First-principles data

| crystal | space group | functional | result |
|---|---|---|---|
| Sc-Mg-Ag compound ScMg5Ag6 | Immm | r2SCAN | permittivity at 633 nm (ε1) -16; permittivity at 633 nm (ε2) 13 |
| C13H10N4 | Cc | r²SCAN+rVV10 | electrons per atom (filled shells, C 2p) 2.7; band centre from the valence band top (filled shells, C 2p) -5.41 eV; electrons per atom (filled shells, H 1s) 0.7; band centre from the valence band top (filled shells, H 1s) -6.07 eV; electrons per atom (filled shells, N 2p) 3.2; band centre from the valence band top (filled shells, N 2p) -4.54 eV |
| ZnInON | Pmc21 | r2SCAN | mean Bader charge (Zn) 1.16 e; mean Bader charge (In) 1.66 e; mean Bader charge (O) -1.30 e; mean Bader charge (N) -1.52 e |
| K-Zn-In compound KZnIn6 | P4/mmm | r2SCAN | electrons per atom (filled shells, K 3p) 6.0; band centre from the Fermi level (filled shells, K 3p) -15.22 eV; electrons per atom (filled shells, Zn 3d) 10; band centre from the Fermi level (filled shells, Zn 3d) -7.72 eV; electrons per atom (filled shells, In 5s) 1.2; band centre from the Fermi level (filled shells, In 5s) -5.57 eV |
| Ba-Sc-Bi compound Ba3Sc2Bi4 | C2/m | r²SCAN+rVV10 | absorption of a small sphere in water (400 to 700 nm) 11 μm²/μm³; absorption of a small sphere in water (700 to 1350 nm) 3.2 μm²/μm³ |
| BaCa4Mg | P4/mmm | r2SCAN | permittivity at 633 nm (ε1) -8.2; permittivity at 633 nm (ε2) 6.3 |
| RbTbTe2 (rubidium terbium telluride) | R-3m | r²SCAN+rVV10 | field gradient Vzz (Rb) -3.44 ×10²¹ V/m²; field gradient's asymmetry (Rb) 0.00; quadrupole coupling size (Rb) 11.1 MHz; highest NQR line (Rb) 5.56 MHz; field gradient Vzz (Te) -0.45 ×10²¹ V/m²; field gradient's asymmetry (Te) 0.00 |
| La-Ag-Zn compound La4AgZn | P4/mmm | r2SCAN | energy of formation -0.21 eV/atom |
| Na2PbF6 | P42/mnm | r2SCAN | mean Bader charge (Na) 0.91 e; mean Bader charge (Pb) 2.51 e; mean Bader charge (F) -0.72 e |
| Mg-Ag-In compound Mg3Ag7In2 | I4/mmm | r2SCAN | unscreened plasma energy of free electrons 7.55 eV; least unscreened plasma energy over polarisations 7.02 eV; lowest plasmon 7.98 eV; plasmonic quality −ε1/ε2 at 633 nm 0.11; sunlight absorbed by an opaque piece 24 %; daylight through a 10 nm film 22 % |
| Au8AlGe2 (gold aluminum germanide) | Immm | r2SCAN | unscreened plasma energy of free electrons 5.09 eV; least unscreened plasma energy over polarisations 4.18 eV; plasmonic quality −ε1/ε2 at 633 nm 0.61; sunlight absorbed by an opaque piece 27 %; daylight through a 10 nm film 20 %; width of hyperbolic range 0.00 eV |
| Pt-Cu-Au compound PtCu8Au2 | Immm | r2SCAN | interband ε2 (0.5 eV) 81; interband ε2 (0.75 eV) 41; interband ε2 (1 eV) 26; interband ε2 (1.25 eV) 16; interband ε2 (1.5 eV) 14; interband ε2 (2 eV) 13 |